DFT results

* La6SeBr8 (R-3): r2SCAN+rVV10 reflectance dip wavelength 670 nm, reflectance at the dip 36 %
* MgAgGa4 (No. 216): r²SCAN reflectance dip wavelength 520 nm, reflectance at the dip 72 %
* Nb2PtAl (P4/mmm): r²SCAN reflectance dip wavelength 580 nm, reflectance at the dip 59 %
* NaPtIn5 (P4/mmm): r²SCAN reflectance dip wavelength 410 nm, reflectance at the dip 66 %
* Ti4Ni5Cu (No. 123): r²SCAN reflectance dip wavelength 660 nm, reflectance at the dip 44 %
* VCrCoSi (No. 216): r²SCAN reflectance dip wavelength 600 nm, reflectance at the dip 49 %
* ZrCoP (No. 194): r²SCAN reflectance dip wavelength 400 nm, reflectance at the dip 34 %
* Hf12InAl3 (P4/mmm): r²SCAN reflectance dip wavelength 690 nm, reflectance at the dip 56 %
* CaMgIr4 (No. 216): r²SCAN reflectance dip wavelength 540 nm, reflectance at the dip 65 %
* RhV2S6 (No. 12): r2SCAN+rVV10 reflectance dip wavelength 580 nm, reflectance at the dip 38 %
* CaY2Au3 (No. 123): r²SCAN reflectance dip wavelength 460 nm, reflectance at the dip 28 %
* Y3Zn2Ge4 (No. 12): r²SCAN reflectance dip wavelength 460 nm, reflectance at the dip 51 %